Calculated properties

[PBE] ordered In0.5Al0.5P (P-4m2), same cell size and shape as GaAlP2: mean electron mass = 0.32 m_e